Simulation summary

We ran HSE06 on r2SCAN+rVV10 geometries on the tetragonal (P42/nmc) phase of ZrO₂ doped with Mg on 6.25% of cation sites, with 3.12% of the O sites vacant for charge compensation (film constrained in plane to the (001) net of the polar phase, biaxially strained by +2%, own lowest-energy orientation, alloy modeled by one Zr₃₀Mg₂O₆₂ SQS) (remark: the same calculation in r2SCAN+rVV10 missed its lab check; the tetragonal cell is distorted, and is tetragonal only on average) and found that its total energy difference with respect to the Pca2_1 ferroelectric film is 6.2 meV per formula unit.

We ran DFT-PBEsol on the polar Pca2₁ phase of HfO₂ with 6.25 cat.% Ca and compensating vacancies on 3.12% of O sites (film constrained in plane to the (001) net of the polar phase, biaxially strained by 0%, own lowest-energy orientation, alloy modeled by one Hf₃₀Ca₂O₆₂ SQS) (remark: not checked against measurements) and found that its total energy difference with respect to the Pca2_1 ferroelectric film is 0.0 meV per formula unit.

When the tetragonal (P42/nmc) phase of HfO₂ doped with Y on 12.5% of cation sites, with 3.12% of the O sites vacant for charge compensation (film constrained in plane to the (001) net of the polar phase, biaxially strained by -2%, own lowest-energy orientation, alloy modeled by one Hf₂₈Y₄O₆₂ SQS) is calculated with HSE06 on r2SCAN+rVV10 geometries (remark: the same calculation in r2SCAN+rVV10 missed its lab check; the tetragonal cell is distorted, and is tetragonal only on average), the total energy difference with respect to the Pca2_1 ferroelectric film is -16.7 meV per formula unit.

We ran HSE06 on r2SCAN+rVV10 geometries on monoclinic HfO₂, space group P21/c, with La on 6.25% and Nb on 6.25% of cation sites (film constrained in plane to the (001) net of the polar phase, biaxially strained by 0%, own lowest-energy orientation, alloy modeled by one Hf₂₈La₂Nb₂O₆₄ SQS) (remark: not checked against measurements) and found that its total energy difference with respect to the Pca2_1 ferroelectric film is -37.4 meV per formula unit.